Computed values

We ran DFT (r2SCAN) on oxygen replacing selenium in ordered Mg<sub>0.125</sub>Zn<sub>0.875</sub>Se (F-43m) (ordered alloy, 16e site, 3 Zn + 1 Mg neighbours at a mean 2.47 Å) and found that its Bader charge of the O atom (defect charge 0) is -1.39 e.
When oxygen at an interstitial site in ordered In<sub>0.5</sub>Al<sub>0.5</sub>P (P-4m2) is calculated with DFT (r2SCAN), the Bader charge of the O atom (defect charge 0) is -1.65 e and the Bader charge of the O atom (defect charge -2) is -1.63 e.